* CaWO4 (calcium tungsten oxide) (I41/a): HSEsol calculated energy gap 5.66 eV
* Sc5AuS8 (F-43m): hybrid DFT (HSE06) calculated smallest direct gap 1.831 eV
* CsRbAsBr5 (Imm2): DFT (PBEsol) (remark: doubtful) electron effective mass m* 0.69 m₀
* ordered YSc0.5In0.5N2 (I4/mmm): AM05 electron effective mass m* 0.12 m₀
* BeHgMg2Se4 (R3m), fixed BeHgMg2S4 cell: DFT (r2SCAN) mean nearest-neighbour (NN) spacing 2.338 angstrom, d_avg (Se site to first-shell neighbours) 2.407 angstrom
* Ba2Mg2O2SeTe (P3m1): DFT (r2SCAN) mass per unit volume 4.529 g/cm^3, mean nearest-neighbour (NN) spacing 2.280 angstrom, lattice constant a 4.320 angstrom, cell length c 12.75 angstrom, d_avg (Mg site to first-shell neighbours) 1.896 angstrom
* ordered PbZnS0.5Te1.5 (Pm): PET-OMat-S (machine-learned potential) K0 32 GPa
* ordered LiSrP0.5Sb0.5 (P-6m2): DFT (PBEsol) single-crystal elastic constant C13 22.10 GPa, single-crystal elastic constant C33 59.06 GPa, single-crystal elastic constant C44 33.96 GPa, Poisson's ratio (Hill) 0.189, longitudinal wave speed cL in a polycrystal 4.643 km/s, polycrystalline transverse sound velocity 2.877 km/s
* Al3BP3Sb (P3m1): DFT (PBEsol) lowest zone-center optical phonon frequency (negative if imaginary) 43.78 cm-1
* CuHg2GaTe3S (Cm), +3.6% isotropic strain within the (001) plane: DFT (PBEsol) calculated energy gap 0.00 eV
* K3Lu3SeS5 (P31m): CAM-B3LYP calculated energy gap 6.22 eV
* Sr4PbTe3Se2 (Cm): DSH calculated energy gap 2.55 eV